Computed values

With LAK on r2SCAN geometries, we obtain for an O atom (bonded to 1 In and 2 Ga; to 1 In and 2 Zn without the defect; 2.78 Å from the defect) at interstitial H (charge -1; as H on metal; nearest metals Zn at 1.6 Å, Zn at 1.8 Å, In at 2.6 Å, Ga at 3.1 Å and Ga at 3.4 Å) in amorphous In-Ga-Zn-O (In:Ga:Zn = 2:3:1) (remark: such values missed their lab check; a learned potential made the glass; usually not the lowest form at this charge; includes a lasting rearrangement of the glass) a ¹⁷O QCC (C_Q) of 5.66 MHz. With r²SCAN, we obtain for an O atom (bonded to 3 Ga; 2.72 Å from the defect) at an O vacancy holding one H (charge +1; as H on metal; the missing O was bonded to 3 Ga; nearest metals Ga at 1.8 Å, Ga at 2.0 Å, Ga at 2.1 Å, Ga at 3.1 Å and Ga at 3.6 Å) in amorphous InGaO_x (In/Ga = 1/5) (remark: such values missed their lab check; a learned potential made the glass) a ¹⁷O QCC (C_Q) of 4.97 MHz and a ηQ of 0.45.